DFT results

[PBEsol on r²SCAN+rVV10 geometries] V_O at the 180° (010) DW in polar o-phase HfO₂ (Pca2_1), no sign change of the tetragonal X_2⁻ mode, polar layers in register, net charge +1, defect at fractional position (0.25, 0.25, 0.25) of the nonpolar parent, O site with CN = 4, wall area 53 Å² per defect (remark: not checked against measurements; uncorrected for its images' field, which can attract the wall): defect–wall interaction energy, with attraction counted as positive = 0.445 eV, abs(ΔE) between the two domains = 0.000 eV
[r²SCAN on r²SCAN+rVV10 geometries] Sn replacing Zn at the 180° (21-30) DW in wurtzite-phase ZnO, kinked IDB*, kink spacing 2½ cells, migrating by kink motion, charge state +2, one defect per 89 Å² of wall (remark: not checked against measurements; uncorrected for its images' field, which can attract the wall): defect–wall interaction energy, with attraction counted as positive = 0.294 eV, abs(ΔE) between the two domains = 0.000 eV